First-principles data

TASK run on KTaO3 in C2/m, Hf substituting for Ta, 1 in 6 finished: net spin moment of the cell = 1 μB, largest spin moment on one atom = 0.491 μB
TASK run on rhombohedral GeTe, Ge-site vanadium, sublattice concentration 1/16 finished: net spin moment of the cell = 3 μB, largest spin moment on one atom = 2.697 μB
r2SCAN run on V2Si2O7 in C2/m, monoclinic, In_{Si}, sublattice concentration 1/6 finished: net spin moment of the cell = 11 μB, largest spin moment on one atom = 1.587 μB
PBEsol run on scheelite-type CaMoO4 in I41/a, Co substituting for Ca, 10% Co finished: net spin moment of the cell = 3 μB, largest spin moment on one atom = 2.521 μB
LDA run on Cd2MgSTe2 in P3m1, trigonal, Cd-site vanadium (next to 3 S and 1 Te), sublattice concentration 1/8 (remark: doubtful: the moment doesn't fit the electron count, so bands are partly filled on this k-mesh) finished: net spin moment of the cell = 2.89 μB, largest spin moment on one atom = 2.348 μB
r2SCAN run on CrLi2O2F in P-3m1, trigonal, O_{i}[0], simulation box of 24 atoms (remark: not the ground state) finished: net spin moment of the cell = 12 μB, largest spin moment on one atom = 2.572 μB
r2SCAN run on TiMnF6 in Fm-3m, cubic, V_{Mn}[0], simulation box of 32 atoms finished: net spin moment of the cell = 13 μB, largest spin moment on one atom = 3.822 μB
PBEsol run on hcp Co in P63/mmc, hexagonal, As_{Co}, sublattice concentration 1/36 (remark: doubtful) finished: net spin moment of the cell = 53.97 μB
r2SCAN run on AuCs2As in Cmcm, orthorhombic, V_{Au}[0], simulation box of 32 atoms (remark: doubtful: the moment doesn't fit the electron count, so bands are partly filled on this k-mesh) finished: net spin moment of the cell = 0.756 μB, largest spin moment on one atom = 0.133 μB
r2SCAN run on two-layer pseudowollastonite (CaSiO3), Zr_{Ca} (site 2 of 2), sublattice concentration 1/6 finished: net spin moment of the cell = 2 μB
r²SCAN+rVV10 run on 2H-SnS2 in P-3m1, Li substituting for Sn, 1 in 9 (remark: doubtful: the moment doesn't fit the electron count, so bands are partly filled on this k-mesh) finished: net spin moment of the cell = 1.592 μB, largest spin moment on one atom = 0.211 μB
HSEsol run on MnAl in Pm-3m, As substituting for Al, 1 in 16 (remark: doubtful) finished: net spin moment of the cell = 57.35 μB
r²SCAN+D3(BJ)-ATM run on AlCaLiN2 in P21/c, monoclinic, Bi_{Ca}, sublattice concentration 1/8 finished: net spin moment of the cell = 1 μB, largest spin moment on one atom = 0.119 μB
AM05 run on TiMg2SiN4 in Pmn21, orthorhombic, O_{N} (site 1 of 3), sublattice concentration 1/16 finished: net spin moment of the cell = 0.901 μB, largest spin moment on one atom = 0.627 μB
PBEsol run on Cd5S2Se3 in Cm, monoclinic, Al_{Cd} (site 4 of 5), sublattice concentration 1/15 (remark: doubtful: the moment doesn't fit the electron count, so bands are partly filled on this k-mesh) finished: net spin moment of the cell = 0.536 μB, largest spin moment on one atom = 0.029 μB
LDA run on Sn5Si7 in Pmm2, orthorhombic, V_{Si}[0] (site 4 of 7), simulation box of 24 atoms finished: net spin moment of the cell = 0.000 μB, largest spin moment on one atom = 0.000 μB